DFT results

Rb<sub>3</sub>MnGe<sub>2</sub>Br<sub>9</sub> (space group P-3m1, No. 164) was studied in r2SCAN+U+rVV10, where its magnetization M equals 0.00 μB/atom.
Within r2SCAN, skutterudite PrFe<sub>4</sub>As<sub>12</sub> is found to have a volume of 16.9 A^3/atom.
Within HSE06, NaLiIn<sub>2</sub>Cl<sub>4</sub> (space group P1, No. 1) is found to have a computed electronic band gap of 1.86 eV.
Zr2AuB2 (space group Cmmm) was studied in r2SCAN, where its shortest B–B distance equals 1.72 Å, its distance between the nearest zirconium and boron atoms equals 2.46 Å and its distance between the nearest gold and boron atoms equals 2.99 Å.
Mn<sub>4</sub>GeC<sub>2</sub>As (space group P-6m2, No. 187) was studied in r2SCAN, where its electric field gradient V<sub>zz</sub> at Ge equals -12.9 ×10²¹ V/m², its electric field gradient asymmetry η at the germanium nucleus equals 0.00, its magnitude of the Ge quadrupole coupling constant equals 61.0 MHz, its highest Ge NQR frequency equals 10.2 MHz, its electric field gradient V<sub>zz</sub> at C equals 0.49 ×10²¹ V/m² and its electric field gradient asymmetry η at the carbon nucleus equals 0.00.
Ba<sub>5</sub>Ag<sub>2</sub>F<sub>12</sub> (space group C2/m, No. 12) was studied in r2SCAN, where its density of states effective mass for electrons equals 0.72 m_e, its effective density of states at the conduction band edge at 300 K equals 1.5e+19 cm^-3, its gap to the next-higher conduction band equals 2.07 eV, its effective mass of holes equals 28 m_e, its hole density-of-states effective mass equals 18 m_e and its effective density of states in the valence band at 300 K equals 2e+21 cm^-3.
K<sub>2</sub>TiPoS<sub>2</sub> (space group Cmcm, No. 63) was studied in r2SCAN+rVV10, where its electron effective mass along c equals 0.33 m_e, its effective electron mass in the a direction equals 5.3 m_e and its conduction-band effective mass along b equals 10 m_e.
Within r2SCAN, Am(BF<sub>4</sub>)<sub>3</sub> (space group P6<sub>3</sub>/m, No. 176) is found to have a distance between the nearest boron and fluorine atoms of 1.33 Å and a distance between the nearest americium and fluorine atoms of 2.41 Å.